Simulation summary

With PBEsol, we obtain for fluorite-type PtSn₂ (+1.2% biaxial strain in the (110) plane) a lowest zone-center optical phonon frequency (negative if imaginary) of 119.9 cm⁻¹.
Calculations on ordered CsNa₁.₅Li₀.₅As [Pm, monoclinic] with PET-OMat-S (machine-learned potential) yield a volume per atom of 33.3 A^3/atom.